According to transition-state theory on optB88-vdW//r²SCAN+rVV10, (cyclopentadienyl)trimethoxohafnium adsorbed on a full inhibitor layer of acetic acid (bound by AcOH → C2H3O2* + ½ H2; 7.4 per nm²), less one molecule per cell, on bare W(110) slab (1.48 nm² supercell, gas pressure 10 Pa) (remark: not checked against measurements; with estimated vibrations) has a log10(equilibrium coverage) of the molecularly adsorbed species at 250 °C, as a fraction of sites and with reactions neglected of -9.6.
At the transition-state theory on HSE06-D3(BJ)//r²SCAN+rVV10 level, H2O adsorbed on a full inhibitor layer of aniline (bound by aniline + OH* → C6H6N* + H2O; 4.2 per nm²) on amorphous HfO2 with 6.7 OH per nm² (1.19 nm² cell, gas at 10 Pa) (remark: r2SCAN+rVV10 missed its lab check on layers' densities and losses; one patch of a glass that a learned potential made) shows a log10(equilibrium coverage) of the molecularly adsorbed species at 250 °C, as a fraction of sites and with reactions neglected of -3.7.
At the transition-state theory on optB88-vdW//r²SCAN+rVV10 level, bis(cyclopentadienyl)cobalt adsorbed on a full inhibitor layer of bis(dimethylamino)dimethylsilane (bound by SiMe2(NMe2)2 → SiC6H17N2* + ½ H2; 1.9 per nm²), less one molecule per cell, on bare Ru(0001) slab (1.57 nm² supercell, gas pressure 10 Pa) (remark: not checked against measurements; with estimated vibrations) shows a log10(equilibrium coverage) of the molecularly adsorbed species at 250 °C, as a fraction of sites and with reactions neglected of -3.0.
At the transition-state theory on rev-vdW-DF2//r²SCAN+rVV10 level, MoCl5 adsorbed on a full inhibitor layer of (dimethylamino)trimethylsilane (bound by SiMe3(NMe2) → SiC5H14N* + ½ H2; 2.0 per nm²) on bare Cu(100) slab (1.01 nm² supercell, gas pressure 10 Pa) (remark: not checked against measurements; the adsorbed precursor is ionized, so this holds only at about one per cell; with estimated vibrations) shows a log10(equilibrium coverage) of the molecularly adsorbed species at 400 °C, as a fraction of sites and with reactions neglected of -3.0.
According to transition-state theory on rev-vdW-DF2//r²SCAN+rVV10, (ethylcyclopentadienyl)(pyrrolyl)ruthenium adsorbed on a full inhibitor layer of (dimethylamino)trimethylsilane (bound by SiMe3(NMe2) + H* → SiC3H9* + C2H7N; 2.8 per nm²) on amorphous SiO2 with 4.1 OH/nm² (1.45 nm² supercell, gas pressure 10 Pa) (remark: not checked against measurements; one patch of a glass that a learned potential made; the slab has a lower form; with estimated vibrations) has a log10(equilibrium coverage) of the molecularly adsorbed species at 250 °C, as a fraction of sites and with reactions neglected of -9.7.
According to transition-state theory on rev-vdW-DF2//r²SCAN+rVV10, Mo(CO)6 adsorbed on a full inhibitor layer of ethanol (bound by EtOH → C2H5O* + ½ H2; 6.7 per nm²), less one molecule per cell, on bare TiN(100) (1.78 nm² cell, gas at 10 Pa) (remark: not checked against measurements; with estimated vibrations) has a log10(equilibrium coverage) of the molecularly adsorbed species at 250 °C, as a fraction of sites and with reactions neglected of -9.1.